First-principles data

rev-vdW-DF2 with HSE06 band edges predicts that a silicon-on-indium substitution (Si_{In}) in ZnInGaO₄ (#160) (each chemical potential set to the energy per atom of the pure element) (remark: not checked against measurements) has an E_form (E_F at midgap) of -3.02 eV and a preferred defect charge q with the electron chemical potential at mid-gap of 1 e. r²SCAN with HSE06 band edges gives silver at an interstitial site (Agᵢ) in Si₂ON₂ (#36) (each chemical potential set to the energy per atom of the pure element) (remark: a lower state may be missing; not checked against measurements) an E_form (E_F at midgap) of 2.51 eV and a preferred defect charge q with the electron chemical potential at mid-gap of 1 e. rev-vdW-DF2 with HSE06 band edges gives a copper-on-silicon substitution (Cu_{Si}) in alpha-quartz SiO₂ (#154) (each chemical potential set to the energy per atom of the pure element) (remark: not checked against measurements) an E_form (E_F at midgap) of 9.05 eV and a preferred defect charge q with the electron chemical potential at mid-gap of -1 e. hybrid DFT (HSE06) gives hydrogen at an interstitial site (Hᵢ) in β-MoSi₂ (#180) (each chemical potential set to the energy per atom of the pure element) (remark: an unsure finite-size correction; not checked against measurements) an E_form (E_F at midgap) of 1.86 eV, a preferred defect charge q with the electron chemical potential at mid-gap of 1 e and a defect formation energy at the valence band maximum (q = +1) of 1.59 eV. rev-vdW-DF2 with HSE06 band edges gives oxygen at an interstitial site (Oᵢ) in molybdenite (MoS₂) (#194) (each chemical potential set to the energy per atom of the pure element) (remark: a lower state may be missing; not checked against measurements) an E_form (E_F at midgap) of -0.20 eV and a preferred defect charge q with the electron chemical potential at mid-gap of 0.00 e. hybrid DFT (HSE06) predicts that a platinum-on-aluminum substitution (Pt_{Al}) in α-Al₂O₃ (each chemical potential set to the energy per atom of the pure element) (remark: a hybrid suits this metal reservoir poorly; not checked against measurements) has an E_form (E_F at midgap) of 9.03 eV, a preferred defect charge q with the electron chemical potential at mid-gap of 0.00 e, a defect formation energy at the valence band maximum (q = +2) of 4.88 eV, a defect formation energy at the valence band maximum (q = +1) of 4.97 eV, a defect formation energy at the valence band maximum (q = 0) of 9.03 eV and a defect formation energy at the valence band maximum (q = -1) of 13.78 eV. rev-vdW-DF2 with HSE06 band edges gives palladium at an interstitial site (Pdᵢ) in zinc-blende InP (#216) (each chemical potential set to the energy per atom of the pure element) (remark: a lower state may be missing; not checked against measurements) an E_form (E_F at midgap) of 0.84 eV and a preferred defect charge q with the electron chemical potential at mid-gap of 0.00 e. hybrid DFT (HSE06) predicts that Sb on Si's site in 4H-SiC (P63mc) (on the 2b site with 4 C neighbours at a mean 1.89 Å, with the pure elements as reservoirs) (remark: not checked against measurements) has an E_form (E_F at midgap) of 3.59 eV, a preferred defect charge q with the electron chemical potential at mid-gap of 1 e and a defect formation energy at the valence band maximum (q = +1) of 2.02 eV. r²SCAN with HSE06 band edges gives a silicon-on-oxygen substitution (Si_{O}) in monoclinic ZrO₂ (at the 4e position with 3 Zr and 1 O nearest neighbours, average bond length 2.21 Å, with elemental reservoirs) (remark: an unsure finite-size correction; not checked against measurements) an E_form (E_F at midgap) of 4.56 eV and a preferred defect charge q with the electron chemical potential at mid-gap of 6 e. hybrid DFT (HSE06) predicts that Re on Ti's site in anatase TiO2 (I41/amd) (with the pure elements as reservoirs) (remark: a hybrid suits this metal reservoir poorly; not checked against measurements) has an E_form (E_F at midgap) of 3.38 eV, a preferred defect charge q with the electron chemical potential at mid-gap of 3 e, a defect formation energy at the valence band maximum (q = +3) of -2.15 eV, a defect formation energy at the valence band maximum (q = +2) of 0.21 eV, a defect formation energy at the valence band maximum (q = +1) of 2.99 eV and a defect formation energy at the valence band maximum (q = 0) of 6.11 eV. hybrid DFT (HSE06) gives a lanthanum-on-aluminum substitution (La_{Al}) in In₃AlAs₄ (#215) (ordered alloy, chemical potentials referenced to the elemental phases) (remark: a hybrid suits this metal reservoir poorly; not checked against measurements) an E_form (E_F at midgap) of -0.34 eV, a preferred defect charge q with the electron chemical potential at mid-gap of 0.00 e and a defect formation energy at the valence band maximum (q = 0) of -0.34 eV. r²SCAN with HSE06 band edges gives a boron-on-aluminum substitution (B_{Al}) in YAG (Y₃Al₅O₁₂) (#230) (24d site, coordinated by 4 O at 1.77 Å on average, elemental reservoirs) (remark: not checked against measurements) an E_form (E_F at midgap) of 2.46 eV and a preferred defect charge q with the electron chemical potential at mid-gap of 0.00 e. r²SCAN with HSE06 band edges predicts that Li on Ca's site in CaF2 (Fm-3m) (with the pure elements as reservoirs) (remark: not checked against measurements) has an E_form (E_F at midgap) of 4.52 eV and a preferred defect charge q with the electron chemical potential at mid-gap of -1 e. hybrid DFT (HSE06) gives Fe on Si's site in zinc-blende GeSi (F-43m) (with the pure elements as reservoirs) (remark: a hybrid suits this metal reservoir poorly; not checked against measurements) an E_form (E_F at midgap) of 2.04 eV, a preferred defect charge q with the electron chemical potential at mid-gap of -1 e, a defect formation energy at the valence band maximum (q = 0) of 2.10 eV, a defect formation energy at the valence band maximum (q = -1) of 2.59 eV and a defect formation energy at the valence band maximum (q = -2) of 3.39 eV. rev-vdW-DF2 with HSE06 band edges predicts that interstitial O in BN (F-43m) (with the pure elements as reservoirs) (remark: a lower state may be missing; not checked against measurements) has an E_form (E_F at midgap) of 6.35 eV and a preferred defect charge q with the electron chemical potential at mid-gap of 0.00 e. r²SCAN with HSE06 band edges predicts that aluminum at an interstitial site (Alᵢ) in cubic diamond (C) (each chemical potential set to the energy per atom of the pure element) (remark: a lower state may be missing; not converged with the cell's size; not checked against measurements) has an E_form (E_F at midgap) of 17.60 eV and a preferred defect charge q with the electron chemical potential at mid-gap of -1 e. hybrid DFT (HSE06) gives a rhodium-on-gallium substitution (Rh_{Ga}) in wurtzite GaN (#186) (each chemical potential set to the energy per atom of the pure element) (remark: a hybrid suits this metal reservoir poorly; not checked against measurements) an E_form (E_F at midgap) of 4.56 eV, a preferred defect charge q with the electron chemical potential at mid-gap of 0.00 e, a defect formation energy at the valence band maximum (q = +2) of 2.23 eV, a defect formation energy at the valence band maximum (q = +1) of 3.11 eV, a defect formation energy at the valence band maximum (q = 0) of 4.56 eV and a defect formation energy at the valence band maximum (q = -1) of 6.57 eV. r²SCAN with HSE06 band edges gives a tungsten-on-zinc substitution (W_{Zn}) in zinc-blende ZnSe (#216) (each chemical potential set to the energy per atom of the pure element) (remark: not checked against measurements) an E_form (E_F at midgap) of 4.13 eV and a preferred defect charge q with the electron chemical potential at mid-gap of 2 e. hybrid DFT (HSE06) predicts that Se on As's site in zinc-blende InAs (F-43m) (with the pure elements as reservoirs) (remark: not checked against measurements) has an E_form (E_F at midgap) of -0.91 eV, a preferred defect charge q with the electron chemical potential at mid-gap of 1 e and a defect formation energy at the valence band maximum (q = +1) of -1.13 eV. hybrid DFT (HSE06) gives nickel at an interstitial site (Niᵢ) in ferroelectric orthorhombic HfO₂ (each chemical potential set to the energy per atom of the pure element) (remark: a lower state may be missing; a hybrid suits this metal reservoir poorly; not checked against measurements) an E_form (E_F at midgap) of 2.65 eV, a preferred defect charge q with the electron chemical potential at mid-gap of 1 e, a defect formation energy at the valence band maximum (q = +4) of -4.10 eV, a defect formation energy at the valence band maximum (q = +3) of -3.82 eV, a defect formation energy at the valence band maximum (q = +2) of -3.11 eV and a defect formation energy at the valence band maximum (q = +1) of -0.39 eV. rev-vdW-DF2 with HSE06 band edges predicts that a bismuth-on-tin substitution (Bi_{Sn}) in α-SnO (#129) (each chemical potential set to the energy per atom of the pure element) (remark: an unsure finite-size correction; not checked against measurements) has an E_form (E_F at midgap) of 1.30 eV and a preferred defect charge q with the electron chemical potential at mid-gap of 1 e. hybrid DFT (HSE06) predicts that magnesium at an interstitial site (Mgᵢ) in cristobalite-like GeSe₂ (#122) (each chemical potential set to the energy per atom of the pure element) (remark: a lower state may be missing; not checked against measurements) has an E_form (E_F at midgap) of -0.96 eV, a preferred defect charge q with the electron chemical potential at mid-gap of 2 e, a defect formation energy at the valence band maximum (q = +2) of -3.43 eV and a defect formation energy at the valence band maximum (q = 0) of -0.46 eV. r²SCAN+rVV10 with HSE06 band edges predicts that an iridium-on-germanium substitution (Ir_{Ge}) in rhombohedral GeTe (each chemical potential set to the energy per atom of the pure element) (remark: not checked against measurements) has an E_form (E_F at midgap) of 0.93 eV and a preferred defect charge q with the electron chemical potential at mid-gap of -3 e. r²SCAN+rVV10 with HSE06 band edges predicts that a zirconium-on-hafnium substitution (Zr_{Hf}) in 1T-HfS₂ (each chemical potential set to the energy per atom of the pure element) (remark: not checked against measurements) has an E_form (E_F at midgap) of 0.02 eV and a preferred defect charge q with the electron chemical potential at mid-gap of 0.00 e. r²SCAN with HSE06 band edges gives interstitial Mg in bixbyite In2O3 (Ia-3) (with the pure elements as reservoirs) (remark: a lower state may be missing; not checked against measurements) an E_form (E_F at midgap) of -3.24 eV and a preferred defect charge q with the electron chemical potential at mid-gap of 2 e. r²SCAN with HSE06 band edges gives sodium at an interstitial site (Naᵢ) in tetragonal BaTiO₃ (#99) (each chemical potential set to the energy per atom of the pure element) (remark: the perfect host is probably unstable at 0 K; a lower state may be missing; not checked against measurements) an E_form (E_F at midgap) of 1.41 eV and a preferred defect charge q with the electron chemical potential at mid-gap of 1 e. hybrid DFT (HSE06) predicts that a tungsten-on-cerium substitution (W_{Ce}) in ceria (CeO₂) (each chemical potential set to the energy per atom of the pure element) (remark: a hybrid suits this metal reservoir poorly; not checked against measurements) has an E_form (E_F at midgap) of 3.44 eV, a preferred defect charge q with the electron chemical potential at mid-gap of 2 e, a defect formation energy at the valence band maximum (q = +2) of -0.19 eV and a defect formation energy at the valence band maximum (q = +1) of 2.86 eV. hybrid DFT (HSE06) predicts that potassium at an interstitial site (Kᵢ) in 2H-WS₂ (#194) (each chemical potential set to the energy per atom of the pure element) (remark: a lower state may be missing; not checked against measurements) has an E_form (E_F at midgap) of 1.53 eV, a preferred defect charge q with the electron chemical potential at mid-gap of 1 e and a defect formation energy at the valence band maximum (q = +1) of 0.73 eV. r²SCAN with HSE06 band edges gives an erbium-on-aluminum substitution (Er_{Al}) in 2H-AlN (each chemical potential set to the energy per atom of the pure element) (remark: not converged with the cell's size; the guest's 4f shell is frozen; not checked against measurements) an E_form (E_F at midgap) of 1.30 eV and a preferred defect charge q with the electron chemical potential at mid-gap of 0.00 e. rev-vdW-DF2 with HSE06 band edges predicts that an aluminum-on-tungsten substitution (Al_{W}) in 2H-WSe₂ (each chemical potential set to the energy per atom of the pure element) (remark: not checked against measurements) has an E_form (E_F at midgap) of 2.20 eV and a preferred defect charge q with the electron chemical potential at mid-gap of -1 e. r²SCAN with HSE06 band edges predicts that zinc at an interstitial site (Znᵢ) in HfSiO₄ (#141) (each chemical potential set to the energy per atom of the pure element) (remark: a lower state may be missing; not checked against measurements) has an E_form (E_F at midgap) of 3.27 eV and a preferred defect charge q with the electron chemical potential at mid-gap of 2 e. hybrid DFT (HSE06) predicts that a germanium-on-aluminum substitution (Ge_{Al}) in Al₇BN₈ (#8) (ordered alloy, 4-fold N-coordinated 4b site, mean host bond length 1.88 Å, pure-element chemical potentials) (remark: a lower state may be missing; not checked against measurements) has an E_form (E_F at midgap) of 2.67 eV, a preferred defect charge q with the electron chemical potential at mid-gap of 1 e, a defect formation energy at the valence band maximum (q = +1) of 0.15 eV and a defect formation energy at the valence band maximum (q = -1) of 8.18 eV.